Calculated properties

r2SCAN gives a (112) slab of HfPt5Si (hafnium platinum silicide) (P4/mmm, no. 123) a work function of 4.99 eV.